Computed values

PBEsol gives cinnabar HgTe (P3121) a lattice parameter a of 4.518 angstrom, a cell parameter along the c axis of 10.17 angstrom, a D_calc of 9.095 g cm⁻³, a mean nearest-neighbour distance of 2.743 angstrom and a shortest nearest-neighbor distance of 2.743 angstrom. In the lab, HgTe (sphalerite, F-43m) shows a density of 8.0855 g/cm³ (298 K, X-ray density).

HSE06+D3(BJ) gives a two-dimensional structure of AsI3 (No. 162) (3-layer) a VBM depth below vacuum of 6.59 eV.

GW (G0W0 from PBE) gives the potassium sodium hydride KNaH2 (No. 123) a calculated band gap of 4.74 eV.

PET-OMat-S (machine-learned potential) gives SrCa intermetallic (No. 123) an atomic volume of 48.2 Å3/atom.

PBE+D3(BJ) predicts that a neutral W vacancy in TaWSe4 (P-6m2) (24-atom cell) has a mean density of states in a window of roughly ±0.4 eV centred on EF of 0.669 states/eV per atom.

PBEsol predicts that the Al_Mg defect (site 1 of 3) in wadsleyite (Mg2O4Si) (site fraction 1/8) has a total magnetization of the cell of 1.001 Bohr magnetons and a largest atomic spin magnetic moment of 0.099 Bohr magnetons.

rev-vdW-DF2 gives rock-salt SbY (110) (13.0 Å slab) a mean density of states in a window of roughly ±0.2 eV centred on EF of 0.262 states/eV per atom.

PBE gives the (100) surface plane of SrLaBi intermetallic (No. 139) (4.9 Å slab) a mean nearest-neighbour distance of 3.371 angstrom, a film thickness t from the outermost nuclear positions of 3.526 angstrom and a shortest nearest-neighbor distance of 3.361 angstrom.